Computed values

Q: What does hybrid DFT (HSE06) give for a MgCsBr3(10-10) slab in P6_3/mmc (13.1 Å film)?
A: The electron affinity is 1.22 eV.

Task: estimate the hybrid DFT (HSE06) result for a RuSrPF(100) slab in P4/nmm (14.0 Å film) (remark: doubtful: it includes the strain energy of another functional's geometry).
Answer: surface energy 1.28 J/m²

Q: What does HSE12 give for Nb substituting for Ti (next to 2 As, 3 Ga and 10 Ti) in Ti10Ga3As3 in P-62m (1 in 20)?
A: The density of states within about 0.4 eV of the Fermi level is 0.392 states/eV per atom.

Q: What does DFT (r2SCAN) give for the neutral Va_Au defect (4-fold site) in Ga2Au4Mg2Sr3 in P-3m1 (33-atom cell)?
A: The density of states within about 0.4 eV of the Fermi level is 0.515 states/eV per atom.